First-principles data

We ran DFT (PBEsol) on Co substituting for Pd in PdAu3 in P63/mmc (1 in 6) and found that its density of states N(E) averaged over approximately EF ± 0.4 eV is 0.517 states/eV per atom, its spin polarisation of the electronic states near the Fermi level is -33.01 %, its cell spin magnetic moment is 2.021 Bohr magnetons and its largest on-site spin moment is 1.931 Bohr magnetons.
We ran HSE06 hybrid DFT on a substitutional copper impurity at the magnesium site (site 2 of 2) in magnesium cadmium oxide (Mg3CdO4) in Pmn2_1 (1 in 12) and found that its calculated largest Eg near the Fermi energy is 3.108 eV, its calculated energy gap between occupied and unoccupied states is 3.108 eV, its cell spin magnetic moment is 1 Bohr magnetons and its largest on-site spin moment is 0.784 Bohr magnetons.
We ran r2SCAN meta-GGA on the (11-20) surface of BaTaRhO6 in P312 (10.5 Å film) and found that its electron affinity is 5.58 eV.
When intermetallic Co6CuAg in Pmm2 is calculated with EAM (force field), the mean atomic volume is 12.1 Å³ per atom.
When a neutral vacant yttrium site in yttrium nickel gallium silicide (Y3NiGa3Si2) in P31m (27-atom cell) is calculated with DFT (PBEsol), the density of states N(E) averaged over approximately EF ± 0.4 eV is 0.403 states/eV per atom.
We ran optB88-vdW on Hg substituting for Zn (site 6 of 8) in Zn8S5Te3 in P3m1 (1 in 32) and found that its calculated largest Eg near the Fermi energy is 0.230 eV and its calculated energy gap between occupied and unoccupied states is 0.230 eV.
We ran HSE06 hybrid DFT on a substitutional gallium impurity at the cadmium site in cadmium germanium nitride in I-42d (1 in 10) (remark: doubtful: it includes the strain energy of another functional's geometry) and found that its substitution energy E_sub is 0.18 eV.
We ran DFT-LDA on a substitutional yttrium impurity at the molybdenum site in α-molybdenum diboride (1 in 8) (remark: doubtful: it includes the strain energy of another functional's geometry) and found that its substitution energy E_sub is -1.33 eV.
When YLuAu6 in Pmm2 is calculated with DFT (PBEsol), the polycrystalline longitudinal sound velocity is 3.351 km/s, the transverse elastic wave velocity in the polycrystal is 1.526 km/s and the θD from elastic constants is 192.5 K.
We ran PBEsol+DMFT on a sheet of tantalum manganese sulfide (TaMn2S6) in C2/m (1 layer) and found that its largest lasting magnetic moment of any d shell in the paramagnetic regime is 2.708 Bohr magnetons and its instantaneous d-shell moment (maximum over sites) is 3.027 Bohr magnetons.
When a substitutional tin impurity at the platinum site in Cu3Au-type CrPt3 (1 in 24) is calculated with DFT (PBEsol), the cell length a is 3.879 angstrom, the average distance from the dopant site to its 12 nearest neighbors is 2.772 angstrom and the change in cell volume per atom is 1.333 %.
We ran DFT (PBEsol) on Mo substituting for Ir in Sr5Ir3O12 in P-62m (1 in 6) and found that its spin polarisation of the electronic states near the Fermi level is -7.37 %, its cell spin magnetic moment is 1.587 Bohr magnetons and its largest on-site spin moment is 0.608 Bohr magnetons.
When a neutral La vacancy in CaLaAgSi3 in Fmmm (24-atom cell, from the pure elements) is calculated with r2SCAN meta-GGA, the formation enthalpy is 3.90 eV.
When the (110) surface of Ti4Ag3 in I4/mmm (6.1 Å film) is calculated with EAM (force field), the surface energy σ is 1.22 J m⁻².
We ran PET-OMAD-S (machine-learned potential) on a neutral vacant copper site in strontium copper tin antimonide (SrCu2SnSb2) in P-3m1 (24-atom cell, from the pure elements) and found that its formation enthalpy is -0.02 eV.
We ran HSE06 hybrid DFT on intermetallic FeCo5Ni12 in Cmmm and found that its density of states N(E) averaged over approximately EF ± 0.4 eV is 0.313 states/eV per atom, its spin polarisation of the electronic states near the Fermi level is -38.65 % and its largest on-site spin moment is 3.299 Bohr magnetons.